First-principles data

With PET-MAD-S 1.6 (machine-learned potential), we obtain for monoclinic Sr6LiMgPd6 (C2/m) a modulus of rigidity (Hill average) of 19.76 GPa, a VRH Young's modulus of 51.95 GPa, a highest phonon frequency at q = 0 for the cell used in the calculation of 352.4 1/cm, a mixing energy relative to Sr3MgPd3 and Sr3LiPd3 in the Cmcm structure of 0.549 meV per atom, a Voigt-Reuss-Hill Poisson ratio ν_VRH of 0.315 and a polycrystalline P-wave velocity of 3.637 km s⁻¹.